Relaxed structures from a DFT study of these cases:
- Ge on Ga's site with added H near the interface of Al2O3 on GaN(0001)
- Ge on Ga's site near the interface of Al2O3 on GaN(0001)

They can include metastable forms and reference structures, such as a clean host or a free molecule. Learned potentials proposed many of the starting structures, and made any amorphous part.

A periodic cell (Al52Ga74GeH5N75O79, charge +2), relaxed in HSE06:
286
Lattice="11.4785 0 0 -0.4415 11.47 0 -0.3313 -0.3754 23.6772" pbc="T T T"
N 7.86 5.501 0.049
N 0.794 10.092 0.048
N 8.741 2.462 0.129
N 2.527 4.007 0.069
N 10.955 4.787 0.134
N 6.538 0.175 0.24
N 0.336 1.691 0.202
N 4.745 6.271 0.18
N 6.959 8.559 0.159
N 3.901 9.367 0.189
N 1.682 7.066 0.261
N 10.042 7.837 0.302
N 9.154 10.894 0.291
Ga 5.159 1.487 0.669
Ga 2.158 2.2 0.697
Ga 7.353 3.743 0.676
Ga 4.309 4.472 0.748
Ga 2.546 10.632 0.74
Ga 10.476 3.012 0.776
Ga 1.228 5.245 0.796
Ga 9.575 6.007 0.803
Ga 6.554 6.754 0.773
Ga 3.478 7.578 0.822
Ga 0.341 8.359 0.834
Ga 5.665 9.832 0.825
Ga 10.965 11.342 0.799
Ga 8.298 0.734 0.855
Ga 8.681 9.089 0.886
N 5.184 1.447 2.666
N 2.113 2.207 2.676
N 10.503 2.977 2.731
N 7.394 3.734 2.679
N 4.306 4.494 2.715
N 1.229 5.268 2.744
N 6.529 6.792 2.736
N 2.542 10.627 2.713
N 10.953 11.379 2.748
N 8.287 0.695 2.785
N 9.611 6.02 2.757
N 3.436 7.569 2.764
N 0.353 8.334 2.775
N 8.721 9.096 2.815
N 5.645 9.859 2.767
Ga 3.433 0.942 3.333
Ga 5.639 3.22 3.325
Ga 6.505 0.189 3.36
Ga 0.354 1.703 3.351
Ga 8.723 2.491 3.362
Ga 2.549 3.982 3.351
Ga 10.942 4.756 3.377
Ga 7.838 5.503 3.355
Ga 4.763 6.276 3.351
Ga 1.673 7.046 3.386
Ga 10.056 7.806 3.38
Ga 6.952 8.572 3.399
Ga 3.869 9.361 3.366
Ga 0.796 10.116 3.383
Ga 9.177 10.889 3.391
N 6.516 0.183 5.318
N 3.423 0.934 5.308
N 0.348 1.692 5.326
N 8.736 2.474 5.324
N 5.64 3.225 5.295
N 2.539 3.989 5.318
N 10.943 4.753 5.338
N 7.847 5.52 5.314
N 4.758 6.293 5.313
N 1.662 7.048 5.349
N 10.065 7.81 5.346
N 6.962 8.591 5.349
N 3.864 9.361 5.333
N 0.785 10.107 5.343
N 9.187 10.884 5.355
Ga 8.284 0.689 5.943
Ga 5.188 1.45 5.938
Ga 7.403 3.742 5.941
Ga 4.316 4.503 5.915
Ga 6.529 6.796 5.942
Ga 3.435 7.566 5.941
Ga 0.344 8.324 5.95
Ga 2.543 10.63 5.94
Ga 11.394 -0.085 5.953
Ga 2.109 2.209 5.954
Ga 10.502 2.969 5.955
Ga 1.222 5.261 5.973
Ga 9.608 6.023 5.952
Ga 8.739 9.089 5.955
Ga 5.636 9.874 5.95
N 8.298 0.671 7.905
N 5.167 1.441 7.894
N 2.105 2.208 7.922
N 10.516 2.951 7.922
N 7.411 3.741 7.898
N 4.315 4.513 7.864
N 9.614 6.031 7.912
N 6.542 6.817 7.895
N 3.425 7.577 7.9
N 8.759 9.086 7.912
N 5.62 9.888 7.909
N 2.475 10.611 7.943
N 1.211 5.276 7.955
N 0.361 8.374 7.96
N -0.469 11.331 7.972
Ga 8.734 2.458 8.526
Ga 5.632 3.235 8.496
Ga 2.575 3.994 8.527
Ga 7.842 5.528 8.55
Ga 4.773 6.297 8.48
Ga 6.97 8.615 8.509
Ga 3.873 9.349 8.542
Ga 9.163 10.865 8.547
Ga 6.512 0.207 8.552
Ga 3.422 0.952 8.583
Ga 0.361 1.709 8.587
Ga 10.902 4.752 8.567
Ga 1.694 7.049 8.574
Ga 10.04 7.79 8.583
Ge 0.798 10.079 8.582
N 5.625 3.253 10.425
N 4.781 6.325 10.405
N 6.996 8.675 10.446
N 6.488 0.257 10.505
N 3.392 0.926 10.535
N 8.74 2.46 10.463
N 2.602 3.989 10.489
N 10.872 4.755 10.542
N 7.813 5.533 10.518
N 10.063 7.758 10.535
N 3.849 9.382 10.48
N 0.805 10.025 10.499
N 9.206 10.881 10.49
N 0.349 1.677 10.569
N 1.698 7.037 10.556
Ga 7.385 3.718 11.045
Ga 1.221 5.215 10.996
Ga -0.073 -0.139 11.079
Ga 10.462 2.951 11.13
Ga 4.38 4.562 11.063
Ga 6.511 6.873 11.056
Ga 3.498 7.588 11.086
Ga 8.774 9.112 11.107
Ga 5.639 9.928 11.058
Ga 8.278 0.688 11.16
Ga 5.146 1.529 11.168
Ga 2.129 2.234 11.182
Ga 0.322 8.199 11.239
Ga 2.565 10.625 11.216
Ga 9.526 6.016 11.275
H 8.392 0.615 12.697
O 1.075 5.032 12.823
O 6.583 7.391 12.818
O 4.759 1.926 12.947
O 7.307 3.334 12.861
O 4.77 4.766 12.911
O 3.892 7.516 12.881
O 9.111 8.95 12.939
O 5.337 10.005 12.869
O 1.834 2.454 13.007
O -0.24 10.884 12.98
O 10.396 2.989 13.066
O 9.051 6.144 13.144
O 2.544 10.796 13.11
O 0.231 7.867 13.159
H 11.187 0.118 13.421
Al 5.595 3.293 13.746
Al 8.127 7.66 13.653
Al 0.509 3.584 13.78
Al 5.301 8.389 13.806
Al 8.719 2.897 13.886
Al 4.052 6.072 13.898
Al 0.852 6.372 13.938
Al 4.187 10.895 13.941
Al 10.532 9.042 14.204
Al 1.229 11.12 14.439
Al 2.861 2.382 14.477
O 2.45 6.18 14.729
O 8.649 1.329 14.761
O -0.262 5.237 14.845
O 6.976 8.62 14.838
Al 9.353 5.733 14.935
O 5.518 0.49 15.023
O 4.122 3.563 14.997
O 4.283 9.436 14.976
O 0.355 0.723 15.14
O 5.089 6.865 15.051
O 9.661 7.629 15.125
O 3.023 0.724 15.222
O 6.655 2.981 15.218
O 8.963 4.026 15.166
O 0.664 9.569 15.212
O 9.442 10.248 15.201
O 1.368 3.088 15.307
Al 10.083 0.503 15.49
Al 7.017 1.189 15.595
O 7.541 5.96 15.657
Al 7.957 9.634 15.933
Al 6.498 7.324 16.127
Al 7.452 4.235 16.279
Al 4.512 0.851 16.534
Al 2.476 6.525 16.465
Al 0.643 2.034 16.644
O 7.304 11.114 16.551
Al 4.325 3.957 16.727
Al -0.107 5.17 16.656
Al 4.101 9.183 16.671
O 10.343 1.559 16.841
O 0.753 6.699 16.77
O 2.642 8.232 16.8
Al 0.94 8.911 16.878
O 9.752 5.835 16.951
Al 9.576 7.606 17.092
O 7.943 8.279 17.076
O 6.169 1.434 17.211
O 3.823 2.364 17.308
O 5.907 4.527 17.356
O 3.189 5.213 17.387
O 5.336 8.059 17.352
O 10.711 8.917 17.435
O 0.143 3.661 17.496
O 3.994 10.765 17.472
O 8.499 3.844 17.763
Al 7.155 0.351 18.082
O 1.496 1.373 18.078
Al 9.505 2.47 18.061
O 1.514 9.796 18.438
Al 9.056 5.358 18.715
O 8.498 1.177 18.764
Al 3.353 2.332 19.022
O 9.665 7.193 18.994
Al 5.066 7.684 19.071
Al 10.292 9.362 19.119
Al 1.549 -0.04 19.158
Al 5.891 4.646 19.194
O 5.916 10.785 19.252
O -0.625 11.059 19.304
Al 0.33 3.496 19.373
O 2.165 3.67 19.379
O 10.707 4.971 19.436
Al 2.917 5.333 19.381
O 4.636 6.011 19.392
O 1.641 6.643 19.422
O 3.733 8.815 19.421
O 8.691 10.133 19.374
Al 4.1 10.648 19.379
O 10.56 2.238 19.479
O 3.388 0.59 19.582
Al 9.876 0.53 19.704
O 4.842 3.268 19.681
O 7.529 5.2 19.711
Al 1.924 8.447 19.653
Al -0.227 6.673 19.837
O 6.49 8.101 19.947
Al 7.124 9.685 19.881
O 0.086 8.499 20.08
O 1.587 -0.3 21.121
O 0.535 3.644 21.302
O 3.042 5.155 21.3
O 3.97 10.618 21.323
O 9.332 0.645 21.426
O 6.739 2.094 21.363
O 3.407 2.282 21.528
O 5.799 4.783 21.542
O 2.025 8.636 21.469
Al 5.252 2.949 21.573
O 8.961 3.863 21.592
O 10.762 6.318 21.564
O 7.248 9.758 21.646
Al 3.154 0.451 21.675
Al 7.597 5.135 21.662
O 8.013 6.924 21.734
O 4.822 7.643 21.745
Al 2.237 3.649 21.848
O 10.031 9.27 21.758
Al 0.474 9.596 21.777
Al 8.347 2.143 21.923
Al 10.605 4.519 21.93
Al 6.625 8.072 21.898
Al 4.474 5.9 21.999
Al 3.651 8.999 22.009
Al 8.767 10.485 22.148
Al 9.618 7.534 22.155
H 6.246 -0.231 22.898
H -0.022 1.296 22.86
H 1.351 6.721 22.92
N 3.09 0.516 23.651
N 5.258 2.869 23.657

A periodic cell (Al52Ga74GeH5N75O79, charge +1, net moment 1 μB), relaxed in HSE06:
286
Lattice="11.4785 0 0 -0.4415 11.47 0 -0.3313 -0.3754 23.6772" pbc="T T T"
N 7.853 5.507 0.044
N 0.786 10.096 0.044
N 8.728 2.468 0.106
N 2.517 4.015 0.074
N 10.946 4.798 0.122
N 6.523 0.178 0.231
N 0.326 1.698 0.193
N 4.738 6.273 0.174
N 6.951 8.561 0.154
N 3.893 9.37 0.193
N 1.675 7.073 0.263
N 10.041 7.841 0.292
N 9.145 10.898 0.283
Ga 5.146 1.492 0.669
Ga 2.153 2.204 0.688
Ga 7.343 3.748 0.667
Ga 4.301 4.477 0.746
Ga 2.535 10.634 0.743
Ga 8.283 0.743 0.832
Ga 10.461 3.024 0.754
Ga 1.217 5.251 0.796
Ga 9.568 6.015 0.797
Ga 6.546 6.757 0.769
Ga 3.472 7.58 0.821
Ga 0.334 8.367 0.837
Ga 5.657 9.834 0.825
Ga 10.957 11.347 0.792
Ga 8.674 9.087 0.872
N 5.165 1.452 2.665
N 2.109 2.215 2.662
N 10.482 2.998 2.704
N 7.381 3.743 2.673
N 4.297 4.5 2.713
N 1.22 5.276 2.744
N 6.52 6.795 2.733
N 2.526 10.629 2.719
N 10.937 11.391 2.742
N 8.261 0.711 2.758
N 9.602 6.034 2.753
N 3.428 7.571 2.764
N 0.346 8.346 2.781
N 8.71 9.093 2.796
N 5.634 9.862 2.766
Ga 3.416 0.944 3.339
Ga 0.342 1.735 3.313
Ga 5.628 3.224 3.325
Ga 6.488 0.197 3.355
Ga 8.712 2.499 3.354
Ga 2.541 3.987 3.352
Ga 10.93 4.769 3.375
Ga 7.832 5.51 3.353
Ga 4.756 6.279 3.354
Ga 1.666 7.053 3.393
Ga 10.049 7.817 3.386
Ga 6.945 8.575 3.396
Ga 3.858 9.364 3.372
Ga 0.779 10.129 3.4
Ga 9.141 10.895 3.35
N 6.486 0.189 5.308
N 3.398 0.93 5.316
N 0.333 1.758 5.26
N 8.725 2.484 5.316
N 5.63 3.224 5.293
N 2.534 3.99 5.318
N 10.934 4.779 5.332
N 7.847 5.527 5.311
N 4.756 6.291 5.314
N 6.959 8.592 5.345
N 3.85 9.359 5.337
N 9.119 10.893 5.289
N 1.659 7.056 5.354
N 10.066 7.831 5.352
N 0.744 10.143 5.378
Ga 11.306 -0.002 5.843
Ga 8.249 0.702 5.942
Ga 5.163 1.451 5.945
Ga 7.393 3.749 5.941
Ga 4.308 4.501 5.92
Ga 6.528 6.8 5.944
Ga 5.63 9.875 5.947
Ga 2.083 2.208 5.957
Ga 10.487 3.001 5.96
Ga 1.218 5.263 5.978
Ga 9.605 6.044 5.962
Ga 3.436 7.561 5.953
Ga 0.347 8.338 5.979
Ga 8.737 9.11 5.954
Ga 2.525 10.624 5.968
N 11.058 0.249 7.744
N 8.202 0.711 7.899
N 5.126 1.44 7.898
N 2.074 2.173 7.93
N 10.474 3.046 7.925
N 7.396 3.757 7.894
N 4.31 4.498 7.869
N 9.613 6.067 7.919
N 6.555 6.816 7.892
N 3.456 7.544 7.911
N 8.792 9.115 7.914
N 5.664 9.876 7.9
N 1.224 5.225 7.956
N 0.427 8.263 7.986
N 2.574 10.548 7.97
H -0.168 11.023 8.079
Ga 8.715 2.476 8.525
Ga 5.628 3.224 8.499
Ga 2.581 3.95 8.543
Ga 4.8 6.27 8.493
Ga 7.007 8.608 8.511
Ga 6.468 0.21 8.561
Ga 3.398 0.922 8.608
Ga 0.297 1.8 8.619
Ga 10.895 4.794 8.59
Ga 7.852 5.533 8.555
Ga 1.747 6.958 8.602
Ga 10.071 7.809 8.608
Ga 3.959 9.299 8.561
Ga 9.068 10.926 8.562
Ge 1.014 9.859 8.769
N 5.643 3.238 10.424
N 4.811 6.296 10.415
N 7.026 8.655 10.443
N 6.498 0.236 10.509
N 8.751 2.446 10.464
N 2.617 3.944 10.505
N 7.834 5.522 10.518
N 3.902 9.342 10.494
N 9.25 10.873 10.497
N 3.407 0.896 10.554
N 0.354 1.62 10.604
N 10.89 4.736 10.563
N 1.735 6.982 10.578
N 10.104 7.743 10.553
N 0.906 9.92 10.641
Ga 7.4 3.708 11.048
Ga 1.243 5.172 11.029
Ga 4.394 4.536 11.079
Ga 6.538 6.858 11.076
Ga 3.527 7.555 11.105
Ga 8.804 9.102 11.098
Ga 5.679 9.906 11.079
Ga 8.299 0.67 11.165
Ga 5.164 1.514 11.176
Ga 2.133 2.191 11.216
Ga 10.475 2.919 11.152
Ga 9.545 6.005 11.29
Ga 0.365 8.144 11.321
Ga 2.635 10.59 11.271
Ga -0.483 11.253 11.277
H 8.361 0.598 12.701
O 6.617 7.39 12.831
O 4.795 1.937 12.935
O 7.319 3.351 12.865
O 4.779 4.766 12.92
O 1.11 5.004 12.855
O 3.912 7.495 12.899
O 9.109 8.956 12.921
O 5.355 9.983 12.886
O 1.836 2.429 13.046
O 10.393 2.991 13.078
O 9.053 6.129 13.14
O -0.199 10.686 13.058
O 2.595 10.818 13.125
O 0.25 7.815 13.195
Al 8.171 7.672 13.676
Al 5.606 3.295 13.751
Al 0.506 3.566 13.802
Al 5.327 8.367 13.82
Al 8.718 2.899 13.893
Al 4.056 6.058 13.928
Al 0.857 6.341 13.977
Al 4.2 10.869 13.965
Al 10.59 9.199 14.088
Al 1.145 11.137 14.325
Al 2.845 2.389 14.533
O 8.652 1.322 14.743
O -0.283 5.205 14.838
O 2.459 6.178 14.765
Al 9.347 5.731 14.93
O 6.989 8.617 14.852
O 5.533 0.478 15.015
O 4.127 3.578 15.003
O 4.29 9.406 14.99
O 5.113 6.853 15.06
O 9.65 7.624 15.104
O 3.038 0.74 15.233
O 0.413 0.776 15.167
O 6.664 2.974 15.22
O 8.971 4.016 15.182
O 0.706 9.618 15.231
O 9.453 10.251 15.206
Al 10.143 0.508 15.374
O 1.364 3.129 15.356
Al 7.028 1.171 15.594
O 7.542 5.943 15.67
Al 7.978 9.64 15.939
Al 6.519 7.324 16.136
Al 7.462 4.222 16.293
Al 4.502 0.841 16.51
Al 2.44 6.495 16.51
Al 0.631 1.977 16.64
Al -0.144 5.078 16.644
O 7.266 11.093 16.55
Al 4.342 3.953 16.735
Al 4.085 9.157 16.679
O 10.331 1.47 16.828
O 0.75 6.535 16.844
O 2.601 8.219 16.837
Al 0.974 9.067 16.887
O 9.741 5.823 16.958
Al 9.619 7.605 17.033
O 7.975 8.278 17.082
O 6.155 1.433 17.203
O 3.817 2.362 17.295
O 5.92 4.515 17.37
O 3.223 5.207 17.417
O 5.336 8.047 17.359
O 10.761 8.902 17.435
O 0.024 3.571 17.512
O 3.983 10.754 17.466
O 8.508 3.824 17.774
Al 9.552 2.458 18.029
Al 7.149 0.357 18.074
O 1.506 1.392 18.121
O 1.544 9.844 18.468
O 8.497 1.179 18.749
Al 9.059 5.357 18.702
Al 3.299 2.323 18.984
O 9.692 7.212 18.994
Al 5.067 7.681 19.075
Al 10.275 9.319 19.115
Al 1.532 -0.026 19.201
Al 5.886 4.642 19.199
O 5.908 10.793 19.252
O -0.634 11.031 19.308
Al 0.308 3.473 19.387
O 2.134 3.676 19.369
Al 2.924 5.322 19.38
O 4.642 6.014 19.42
O 1.661 6.645 19.445
O 3.738 8.816 19.424
O 8.683 10.121 19.372
Al 4.09 10.653 19.367
O 10.556 2.205 19.497
O 10.705 4.962 19.45
O 3.389 0.601 19.602
Al 9.859 0.508 19.685
O 4.802 3.281 19.677
O 7.529 5.207 19.707
Al 1.933 8.448 19.653
Al -0.207 6.67 19.819
Al 7.112 9.69 19.876
O 6.488 8.103 19.95
O 0.101 8.504 20.082
O 1.576 -0.285 21.135
O 6.723 2.103 21.348
O 0.526 3.63 21.313
O 3.039 5.145 21.304
O 3.969 10.622 21.327
O 9.312 0.638 21.414
O 3.397 2.287 21.549
O 5.797 4.782 21.539
O 2.027 8.649 21.472
Al 5.231 2.952 21.557
O 8.954 3.866 21.586
O 10.771 6.324 21.557
O 7.238 9.761 21.644
Al 3.156 0.457 21.672
Al 7.594 5.137 21.651
O 8.013 6.926 21.733
O 4.818 7.648 21.749
O 10.026 9.269 21.751
Al 0.469 9.596 21.768
Al 8.335 2.144 21.897
Al 2.228 3.649 21.856
Al 10.599 4.527 21.914
Al 6.622 8.074 21.892
Al 4.47 5.902 21.987
Al 3.651 9.006 22.012
Al 9.621 7.532 22.142
Al 8.76 10.483 22.139
H 6.219 -0.232 22.889
H -0.027 1.3 22.851
H 1.34 6.728 22.922
N 3.082 0.516 23.651
N 5.248 2.873 23.655

A periodic cell (Al52Ga74GeH5N75O79), relaxed in HSE06:
286
Lattice="11.4785 0 0 -0.4415 11.47 0 -0.3313 -0.3754 23.6772" pbc="T T T"
N 7.862 5.501 0.043
N 0.792 10.091 0.034
N 8.74 2.461 0.112
N 2.525 4.01 0.078
N 10.954 4.79 0.126
N 6.962 8.556 0.149
N 6.537 0.176 0.228
N 0.335 1.693 0.19
N 4.748 6.269 0.168
N 3.905 9.366 0.184
N 1.683 7.065 0.251
N 10.045 7.834 0.286
N 9.153 10.891 0.278
Ga 5.159 1.488 0.669
Ga 2.157 2.199 0.698
Ga 7.354 3.742 0.674
Ga 4.311 4.473 0.749
Ga 2.546 10.631 0.734
Ga 8.297 0.735 0.845
Ga 10.474 3.014 0.77
Ga 1.224 5.248 0.803
Ga 9.577 6.008 0.805
Ga 6.555 6.753 0.77
Ga 3.479 7.575 0.816
Ga 0.341 8.358 0.828
Ga 5.669 9.832 0.82
Ga 10.964 11.342 0.789
Ga 8.685 9.084 0.878
N 5.185 1.448 2.658
N 2.112 2.21 2.668
N 10.501 2.98 2.719
N 7.396 3.734 2.675
N 4.308 4.493 2.711
N 1.226 5.273 2.746
N 6.53 6.789 2.73
N 2.544 10.627 2.698
N 10.95 11.38 2.731
N 8.284 0.7 2.77
N 9.614 6.022 2.757
N 3.435 7.563 2.752
N 0.354 8.334 2.761
N 8.724 9.089 2.801
N 5.652 9.859 2.755
Ga 3.433 0.943 3.332
Ga 0.352 1.705 3.349
Ga 5.641 3.219 3.333
Ga 6.505 0.191 3.363
Ga 8.727 2.49 3.37
Ga 2.549 3.985 3.357
Ga 10.942 4.754 3.391
Ga 7.842 5.504 3.361
Ga 4.763 6.275 3.355
Ga 1.67 7.053 3.4
Ga 10.064 7.809 3.396
Ga 6.957 8.57 3.4
Ga 3.874 9.357 3.356
Ga 0.795 10.117 3.379
Ga 9.17 10.886 3.38
N 6.512 0.185 5.312
N 3.423 0.939 5.291
N 0.345 1.695 5.304
N 8.743 2.473 5.326
N 5.644 3.224 5.294
N 2.538 3.997 5.312
N 10.944 4.75 5.345
N 7.855 5.52 5.315
N 4.76 6.289 5.308
N 6.966 8.585 5.341
N 3.876 9.349 5.303
N 0.785 10.117 5.318
N 9.165 10.878 5.321
N 1.657 7.061 5.354
N 10.077 7.818 5.353
Ga 11.372 -0.088 5.937
Ga 4.315 4.499 5.925
Ga 6.531 6.793 5.948
Ga 3.436 7.566 5.949
Ga 5.637 9.87 5.95
Ga 2.553 10.622 5.926
Ga 8.282 0.685 5.954
Ga 5.18 1.448 5.953
Ga 2.103 2.21 5.96
Ga 10.514 2.961 5.988
Ga 7.409 3.739 5.953
Ga 1.224 5.272 5.99
Ga 9.618 6.03 5.97
Ga 0.354 8.359 6.008
Ga 8.742 9.091 5.968
N 8.282 0.673 7.908
N 5.154 1.441 7.9
N 2.101 2.235 7.903
N 10.537 2.936 7.949
N 7.418 3.741 7.902
N 4.317 4.509 7.868
N 9.629 6.04 7.921
N 6.542 6.808 7.893
N 3.433 7.561 7.899
N 8.752 9.078 7.917
N 5.636 9.879 7.899
N 2.552 10.575 7.867
N 10.904 11.33 7.877
N 1.212 5.298 7.963
N 0.382 8.454 7.993
Ga 8.748 2.453 8.538
Ga 5.632 3.225 8.504
Ga 2.568 3.996 8.533
Ga 4.773 6.289 8.489
Ga 6.973 8.607 8.512
Ga 3.882 9.339 8.528
Ga 6.5 0.206 8.552
Ga 3.376 0.924 8.601
Ga 0.388 1.623 8.649
Ga 10.91 4.742 8.581
Ga 7.854 5.532 8.554
Ga 1.676 7.096 8.586
Ga 10.083 7.818 8.591
Ga 9.157 10.865 8.56
Ge 0.833 10.285 8.675
H 1.619 0.296 9.323
N 5.634 3.258 10.43
N 4.781 6.317 10.413
N 6.987 8.667 10.444
N 6.5 0.246 10.501
N 8.736 2.46 10.475
N 2.598 3.968 10.498
N 7.812 5.534 10.516
N 10.063 7.746 10.54
N 3.848 9.375 10.47
N 9.227 10.88 10.509
N 3.44 0.932 10.571
N 10.871 4.748 10.557
N 1.7 7.015 10.565
N 0.792 9.954 10.597
N 0.318 1.654 10.668
Ga 7.39 3.722 11.048
Ga 1.224 5.203 11.004
Ga 4.373 4.552 11.069
Ga 6.511 6.871 11.067
Ga 3.49 7.585 11.083
Ga 8.773 9.108 11.088
Ga 5.631 9.925 11.057
Ga 8.292 0.672 11.16
Ga 5.172 1.526 11.18
Ga 2.123 2.204 11.206
Ga 10.46 2.941 11.157
Ga 2.546 10.619 11.214
Ga 9.527 6.018 11.27
Ga 0.328 8.191 11.271
Ga -0.51 11.275 11.303
H 8.349 0.629 12.7
O 1.094 5.025 12.839
O 6.587 7.395 12.829
O 7.317 3.381 12.875
O 4.757 4.773 12.92
O 3.885 7.509 12.884
O 9.08 8.964 12.918
O 5.324 9.998 12.872
O 4.821 1.931 12.955
O 1.847 2.461 13.05
O 10.386 3.015 13.095
O 9.031 6.139 13.135
O -0.238 10.699 13.088
O 2.554 10.832 13.098
O 0.222 7.839 13.176
Al 5.605 3.31 13.748
Al 8.143 7.678 13.66
Al 0.51 3.582 13.79
Al 5.296 8.386 13.802
Al 8.717 2.911 13.893
Al 4.031 6.074 13.914
Al 0.837 6.366 13.947
Al 4.166 10.897 13.941
Al 10.571 9.201 14.07
Al 1.13 11.137 14.31
Al 2.84 2.402 14.537
O 8.65 1.335 14.75
O -0.294 5.235 14.834
O 2.432 6.196 14.76
O 6.969 8.626 14.849
Al 9.334 5.743 14.915
O 5.532 0.465 15.019
O 4.122 3.587 15.007
O 4.253 9.422 14.973
O 5.086 6.868 15.054
O 9.639 7.629 15.105
O 3.042 0.747 15.223
O 0.414 0.784 15.17
O 6.657 2.98 15.227
O 8.968 4.028 15.188
O 0.706 9.627 15.237
O 9.445 10.251 15.21
Al 10.141 0.506 15.365
O 1.351 3.143 15.362
Al 7.021 1.175 15.588
O 7.524 5.948 15.666
Al 7.966 9.642 15.934
Al 6.501 7.329 16.12
Al 7.462 4.226 16.295
Al 4.5 0.839 16.502
Al 2.422 6.488 16.509
Al 0.622 1.972 16.635
Al -0.166 5.066 16.634
O 7.262 11.096 16.55
Al 4.347 3.956 16.734
Al 4.068 9.157 16.66
O 10.327 1.445 16.836
O 2.583 8.215 16.842
O 0.749 6.492 16.898
Al 0.972 9.093 16.89
O 9.727 5.83 16.964
Al 9.612 7.612 17.023
O 7.966 8.282 17.08
O 6.15 1.434 17.204
O 3.817 2.363 17.294
O 5.324 8.054 17.349
O 5.922 4.516 17.377
O 3.233 5.214 17.416
O 10.764 8.898 17.439
O -0.017 3.555 17.51
O 3.974 10.751 17.461
O 8.508 3.822 17.777
Al 9.567 2.463 18.024
Al 7.152 0.363 18.07
O 1.499 1.393 18.12
O 1.548 9.853 18.473
O 8.498 1.186 18.75
Al 9.06 5.36 18.7
Al 3.302 2.326 18.982
O 9.693 7.221 19.004
Al 5.066 7.683 19.065
Al 10.269 9.307 19.12
Al 1.527 -0.021 19.205
Al 5.89 4.643 19.203
O 5.906 10.797 19.247
O -0.635 11.023 19.315
Al 0.307 3.472 19.386
O 2.131 3.679 19.353
O 10.707 4.963 19.448
Al 2.928 5.322 19.375
O 4.646 6.016 19.421
O 3.74 8.816 19.424
O 8.68 10.122 19.366
Al 4.087 10.655 19.357
O 10.56 2.2 19.504
O 1.671 6.646 19.461
O 3.389 0.605 19.599
Al 9.857 0.505 19.681
O 4.804 3.281 19.679
O 7.534 5.205 19.709
Al 1.937 8.449 19.651
Al -0.2 6.668 19.814
O 6.489 8.103 19.941
Al 7.108 9.692 19.87
O 0.109 8.502 20.081
O 1.578 -0.28 21.135
O 6.731 2.105 21.349
O 0.535 3.631 21.312
O 3.047 5.137 21.302
O 3.972 10.624 21.321
O 9.313 0.633 21.412
O 3.4 2.288 21.548
O 5.804 4.78 21.535
O 2.035 8.655 21.469
Al 5.237 2.951 21.561
O 8.963 3.862 21.588
O 10.777 6.319 21.555
O 7.237 9.759 21.637
Al 3.16 0.458 21.673
Al 7.601 5.132 21.654
O 8.016 6.923 21.727
O 4.825 7.645 21.744
O 10.025 9.264 21.741
Al 0.473 9.595 21.764
Al 8.344 2.14 21.904
Al 2.234 3.647 21.865
Al 10.606 4.524 21.92
Al 6.627 8.07 21.89
Al 4.476 5.899 21.984
Al 3.659 9.007 22.006
Al 9.625 7.527 22.139
Al 8.761 10.478 22.136
H -0.019 1.301 22.849
H 6.241 -0.23 22.887
H 1.348 6.714 22.91
N 3.091 0.516 23.648
N 5.258 2.87 23.652
